DFT results

Within PET-MAD-S 1.6 (machine-learned potential), ReTiSe4 (Cmmm) (remark: without LO-TO splitting) is found to have a top zone-centre optical mode of 310 cm-1.
Within GGA-PBEsol, FeSn2 (Fddd) (remark: without LO-TO splitting) is found to have a top zone-centre optical mode of 221 cm-1.
FrAg2CuTe2 (C2/m) was studied in GGA-PBEsol (remark: without LO-TO splitting), where its top zone-centre optical mode equals 273 cm-1.
Within SevenNet-0 (machine-learned potential), NaMgAsO4 (I-4) (remark: without LO-TO splitting) is found to have a top zone-centre optical mode of 803 cm-1.
Within SevenNet-l3i5 (machine-learned potential), MgZnS2 (P-4m2) (+1.5% biaxial strain in (001), no Poisson relaxation) (remark: without LO-TO splitting) is found to have a top zone-centre optical mode of 324 cm-1.
Ba2Fe2OSe2Cl2 (I4/mmm) was studied in GGA-PBEsol (remark: without LO-TO splitting), where its top zone-centre optical mode equals 276 cm-1.
Within SevenNet-0 (machine-learned potential), Ca2YRuO6 (C2/m) (remark: not the ground state; without LO-TO splitting) is found to have a top zone-centre optical mode of 697 cm-1.
Sc3NiGa3Ge2 (P-62m) was studied in GGA-PBEsol (remark: without LO-TO splitting), where its top zone-centre optical mode equals 270 cm-1.
OsCuC5N6O (I4mm) was studied in PET-OMat-S (machine-learned potential) (remark: without LO-TO splitting), where its top zone-centre optical mode equals 2257 cm-1.
ScRh4Ga3 (R-3m) was studied in GGA-PBEsol (remark: without LO-TO splitting), where its top zone-centre optical mode equals 270 cm-1.
Within DFT-LDA, ZrFe2Ge (Fm-3m) (remark: without LO-TO splitting) is found to have a top zone-centre optical mode of 266 cm-1.
Within PET-MAD-S 1.6 (machine-learned potential), Fr3NaBrCl3 (Amm2) (remark: without LO-TO splitting) is found to have a top zone-centre optical mode of 148 cm-1.
Y4Ge2SeS (R3m) was studied in SevenNet-0 (machine-learned potential) (remark: without LO-TO splitting), where its top zone-centre optical mode equals 219 cm-1.
Within MACE-MPA-0 (machine-learned potential), Zr4Si2CN (P-3m1) (remark: without LO-TO splitting) is found to have a top zone-centre optical mode of 460 cm-1.
Within PET-OMat-S+D3(BJ) (machine-learned potential), C10H18Br2N4S2Sn (P-1) (at 2 GPa) (remark: without LO-TO splitting) is found to have a top zone-centre optical mode of 3275 cm-1.
Ta6FeAl2 (P-62m) was studied in MACE-MPA-0 (machine-learned potential) (remark: without LO-TO splitting), where its top zone-centre optical mode equals 268 cm-1.
K2PuCl6 (P-3m1) was studied in GGA-PBEsol (remark: without LO-TO splitting), where its top zone-centre optical mode equals 299 cm-1.
ZrVCu2Si4 (P4mm) was studied in PET-OMat-S (machine-learned potential) (remark: without LO-TO splitting), where its top zone-centre optical mode equals 366 cm-1.
Within GGA-PBEsol, FePd3Ni2 (Cmmm) (remark: without LO-TO splitting) is found to have a top zone-centre optical mode of 246 cm-1.
Hf4N3 (C2/m) was studied in HSE (remark: without LO-TO splitting), where its top zone-centre optical mode equals 573 cm-1.
AgIn4I5 (R-3m) was studied in GGA-PBEsol (remark: without LO-TO splitting), where its top zone-centre optical mode equals 108 cm-1.
C23H11F5Te2S2 (P-1) was studied in HSE06+D3(BJ) (remark: without LO-TO splitting), where its top zone-centre optical mode equals 3277 cm-1.
Within PET-OMat-S (machine-learned potential), Ta2Nb2SiC2 (R3m) (remark: without LO-TO splitting) is found to have a top zone-centre optical mode of 660 cm-1.
Pd2AuIn4 (C2/m) was studied in HSE (remark: without LO-TO splitting), where its top zone-centre optical mode equals 162 cm-1.
Nb2TaIrO8 (Imm2) was studied in PET-OMat-S (machine-learned potential) (remark: without LO-TO splitting), where its top zone-centre optical mode equals 723 cm-1.
SnPbSSe (Pmmn) was studied in PET-OMat-S (machine-learned potential) (remark: without LO-TO splitting), where its top zone-centre optical mode equals 183 cm-1.
Within GGA-PBEsol, UB2C (R-3m) (remark: without LO-TO splitting) is found to have a top zone-centre optical mode of 1371 cm-1.
TiCo2Sn (P4/mmm) (+1% biaxial strain in (001), no Poisson relaxation) was studied in MACE-MPA-0 (machine-learned potential) (remark: without LO-TO splitting), where its top zone-centre optical mode equals 246 cm-1.
Within GGA-PBEsol, Ba5Sb2OS (P4/mmm) (remark: without LO-TO splitting) is found to have a top zone-centre optical mode of 256 cm-1.
Within PET-MAD-S 1.6 (machine-learned potential), K2ScAlF4Cl4 (I4/mmm) (remark: without LO-TO splitting) is found to have a top zone-centre optical mode of 594 cm-1.
Ba2La2O5 (P4/mmm) was studied in SevenNet-0 (machine-learned potential) (remark: without LO-TO splitting), where its top zone-centre optical mode equals 552 cm-1.
PdCu4Ni2 (P-1) was studied in HSE (remark: without LO-TO splitting), where its top zone-centre optical mode equals 240 cm-1.